Simulation summary

We ran PBE on AuGaGeTe4 (I-4) and found that its lattice parameter a is 6.122 Å and its unit-cell edge length c is 11.90 Å. When Bi substituting for Hf in Ti2HfCN2 (P-3m1) (1 in 4) is calculated with PBEsol, the lattice parameter a is 3.130 Å, the unit-cell edge length c is 7.547 Å, the avg. dopant–NN distance (6 neighbors) is 2.334 Å and the relative change in volume per atom is 3.905 %. We ran vdW-DF-cx on SrCaSnPbO6 (I-4) and found that its atomic volume is 14 Å³/atom. We ran r2SCAN+rVV10 on MoSeTe (Pmn21) and found that its average DOS within approximately ±0.4 eV of the Fermi level is 0.304 states/eV per atom. We ran PET-OMat-S (machine-learned potential) on the (10-10) surface of MgCo2 (P63/mmc) (12.3 Å film) and found that its E_surf is 1.6 J/m². When the neutral Mg self-interstitial (Mg_i) in Mg3MnTe4 (P-4m2) (cell size N_atoms = 32) is calculated with r2SCANh, the calculated widest band gap in the vicinity of the Fermi level is 1.679 eV, the calculated HOMO-LUMO gap is 0.903 eV, the total spin magnetic moment of the cell is 0.000 μ_B and the largest local spin magnetic moment μ_spin is 4.386 μ_B. We ran PBEsol on the (100) surface of Ga3PAs2 (I-4m2) (5.9 Å film) and found that its VBM depth below vacuum is 5.1 eV. We ran PBEsol on a neutral C vacancy (site 3 of 4) in MoSi3C4 (P3m1) (32-atom cell) and found that its average DOS within approximately ±0.4 eV of the Fermi level is 0.353 states/eV per atom. When a neutral I vacancy defect (Vac_I) (site 2 of 4) in Cs3La3Si2I4 (Cc) (pure-element reservoirs, 24-atom supercell) is calculated with PET-OMat-S (machine-learned potential), the formation energy is 3.5 eV. When a neutral O vacancy defect (Vac_O) in Cs6AuCuO2 (P-6m2) (pure-element reservoirs, 30-atom supercell) is calculated with WC (remark: doubtful: it includes the strain energy of another functional's geometry), the formation energy is 3.7 eV. When a (100)-oriented surface of ordered Zr0.5Ti0.5Si (Pmn2_1) (7.5 Å thick layer) is calculated with WC, the average DOS within approximately ±0.2 eV of the Fermi level is 0.594 states/eV per atom. When hcp iron is calculated with MS2, the average DOS within approximately ±0.2 eV of the Fermi level is 1.140 states/eV per atom and the ⟨v_F⟩ is 3.813 10⁵ m/s.